Simulation summary

[PBE0-D3(BJ) on r2SCAN+rVV10 geometries] densified SiO2 glass, one He atom, at one cell's bottleneck, in a ring of 10 Si and 10 O atoms, centred 1.9 Å from the nearest atom of the undisturbed glass, closest contact He to O 2.16 Å (remark: not checked against measurements; the glass is a bond-switching model): bottleneck energy of the easiest permeation path through the glass, relative to the permeant in vacuum = 0.49 eV, diffusion energy barrier ΔE_diff (top of the easiest pathway through the glass, with the lowest-energy site as zero) = 0.52 eV
[r2SCAN on r2SCAN+rVV10 geometries] Si3N4 with an amorphous structure, one Kr atom, at one cell's bottleneck, in a ring of 5 Si and 5 N atoms, centred 1.85 Å from the nearest atom of the undisturbed glass, closest contact Kr to Si 2.23 Å (remark: not checked against measurements; a learned potential made the glass; bonds of the glass change; a lower path may be missing): bottleneck energy of the easiest permeation path through the glass, relative to the permeant in vacuum = 10.97 eV, diffusion energy barrier ΔE_diff (top of the easiest pathway through the glass, with the lowest-energy site as zero) = 6.98 eV
[PBE0-D3(BJ) on r2SCAN+rVV10 geometries] amorphous SiOCN with 11% H (modelled as Si40O40N18C10H14), one NH3 molecule, at one cell's bottleneck, in a ring of 8 Si, 1 C, 2 N and 5 O atoms, centred 2.03 Å from the nearest atom of the undisturbed glass, closest contact H to H 2.07 Å (remark: not checked against measurements; the glass is a bond-switching model): bottleneck energy of the easiest permeation path through the glass, relative to the permeant in vacuum = 0.18 eV, diffusion energy barrier ΔE_diff (top of the easiest pathway through the glass, with the lowest-energy site as zero) = 0.92 eV
[r2SCAN+rVV10] phosphosilicate glass (P/Si molar ratio 0.125, simulated as Si32P4O74), one H2O molecule, at one cell's bottleneck, in a ring of 6 Si, 1 P and 7 O atoms, centred 2.32 Å from the nearest atom of the undisturbed glass, closest contact H to O 2.05 Å (remark: not checked against measurements; the glass is a bond-switching model; one of the path's saddles is unconfirmed, so the barrier may be too low): bottleneck energy of the easiest permeation path through the glass, relative to the permeant in vacuum = -0.01 eV, diffusion energy barrier ΔE_diff (top of the easiest pathway through the glass, with the lowest-energy site as zero) = 0.60 eV, ΔE_ZPE for the barrier to permeation = 0.09 eV
[r2SCAN+rVV10] fluorosilicate glass (SiOF) with 7% F (modelled as Si36F8O68), one HCl molecule, at one cell's bottleneck, in a ring of 7 Si and 7 O atoms, centred 2.02 Å from the nearest atom of the undisturbed glass, closest contact H to O 1.80 Å (remark: not checked against measurements; the glass is a bond-switching model): bottleneck energy of the easiest permeation path through the glass, relative to the permeant in vacuum = 0.82 eV, diffusion energy barrier ΔE_diff (top of the easiest pathway through the glass, with the lowest-energy site as zero) = 1.30 eV, ΔE_ZPE for the barrier to permeation = 0.07 eV
[r2SCAN+rVV10] amorphous Si:H at 10 at.% H concentration (cell composition H12Si108), one Ne atom, at one cell's bottleneck, in a ring of 9 Si atoms, centred 2.25 Å from the nearest atom of the undisturbed glass, closest contact Ne to Si 2.47 Å (remark: not checked against measurements; a learned potential made the glass): bottleneck energy of the easiest permeation path through the glass, relative to the permeant in vacuum = 2.63 eV, diffusion energy barrier ΔE_diff (top of the easiest pathway through the glass, with the lowest-energy site as zero) = 2.69 eV, ΔE_ZPE for the barrier to permeation = 0.04 eV
[r2SCAN+rVV10] amorphous ZrO2, one H2 molecule, at one cell's bottleneck, centred 1.32 Å from the nearest atom of the undisturbed glass, closest contact H to O 1.65 Å (remark: not checked against measurements; a learned potential made the glass; bonds of the glass change; for the intact gas, which may also react with the glass; the gas reacts beyond the saddle; a lower path may be missing): bottleneck energy of the easiest permeation path through the glass, relative to the permeant in vacuum = 2.26 eV, diffusion energy barrier ΔE_diff (top of the easiest pathway through the glass, with the lowest-energy site as zero) = 2.18 eV, ΔE_ZPE for the barrier to permeation = 0.19 eV
[r2SCAN on r2SCAN+rVV10 geometries] amorphous carbon hydrogenated to 36 at.% H (model composition C96H54), one He atom, at one cell's bottleneck, centred 1.75 Å from the nearest atom of the undisturbed glass, closest contact He to H 1.84 Å (remark: not checked against measurements; the glass is a bond-switching model): bottleneck energy of the easiest permeation path through the glass, relative to the permeant in vacuum = 0.29 eV, diffusion energy barrier ΔE_diff (top of the easiest pathway through the glass, with the lowest-energy site as zero) = 0.29 eV
[r2SCAN+rVV10] Si30C10O55H30 supercell representing OSG (SiCOH) with 1 terminal methyl per 3 Si, one He atom, at one cell's bottleneck, centred 2.08 Å from the nearest atom of the undisturbed glass, closest contact He to H 2.19 Å (remark: not checked against measurements; the glass is a bond-switching model): bottleneck energy of the easiest permeation path through the glass, relative to the permeant in vacuum = 0.04 eV, diffusion energy barrier ΔE_diff (top of the easiest pathway through the glass, with the lowest-energy site as zero) = 0.07 eV, ΔE_ZPE for the barrier to permeation = 0.02 eV
[r2SCAN+rVV10] SiCO glass without hydrogen (carbon content 9 at.%, represented by Si42C10O64), one N2 molecule, at one cell's bottleneck, in a ring of 7 Si and 7 O atoms, centred 2.31 Å from the nearest atom of the undisturbed glass, closest contact N to O 2.52 Å (remark: not checked against measurements; the glass is a bond-switching model; for the intact gas, which may also react with the glass): bottleneck energy of the easiest permeation path through the glass, relative to the permeant in vacuum = 0.79 eV, diffusion energy barrier ΔE_diff (top of the easiest pathway through the glass, with the lowest-energy site as zero) = 1.09 eV, ΔE_ZPE for the barrier to permeation = 0.06 eV
[r2SCAN on r2SCAN+rVV10 geometries] amorphous SiO_x (x = 1.5) in a supercell of composition Si44O66, one H2 molecule (remark: not checked against measurements; the glass is a bond-switching model): median permeation barrier over 5 cells (highest point on the lowest-barrier path through the glass, relative to the free gas) = 0.39 eV, migration barrier from the lowest-energy site to the highest saddle point on the most favorable path through the glass, median across 5 simulation cells = 0.45 eV
[rev-vdW-DF2 on r2SCAN+rVV10 geometries] amorphous SiBCN with 8% H (modelled as Si28B24N54C8H10), one Ar atom, at one cell's bottleneck, in a ring of 4 Si, 4 B, 2 C and 6 N atoms, centred 1.71 Å from the nearest atom of the undisturbed glass, closest contact Ar to H 2.22 Å (remark: not checked against measurements; the glass is a bond-switching model): bottleneck energy of the easiest permeation path through the glass, relative to the permeant in vacuum = 1.48 eV, diffusion energy barrier ΔE_diff (top of the easiest pathway through the glass, with the lowest-energy site as zero) = 1.76 eV